DFT results

Si3Ge in the P-4m2 structure with 3.12% substitution of Ge by Te (3.8×10²⁰ cm⁻³) (ordered alloy, periodic dopants in charge state q = 0, undoped lattice parameters from r2SCAN, w/o SOC) was studied in HSE06 on r2SCAN geometries (remark: not checked against measurements), where its spectral weight kept by the unfolded band (at the Fermi surface) equals 62 %, its share of the band on Te (at the Fermi surface) equals 9.3 % and its share of the band on the replaced atom before doping (at the Fermi surface) equals 1.1 %. Zn2SnO4 (P4122) with Ti replacing 12.5% of the Zn atoms, i.e. 3.1×10²¹ Ti atoms per cm³ (r2SCAN cell dimensions of the dopant-free crystal, periodic neutral dopants on 6-coordinate sites with O ligands, spin-orbit effects excluded) was studied in r²SCAN (remark: not checked against measurements), where its spectral weight kept by the unfolded band (at the Fermi surface) equals 79 %, its share of the band on Ti (at the Fermi surface) equals 12 % and its share of the band on the replaced atom before doping (at the Fermi surface) equals 1.9 %.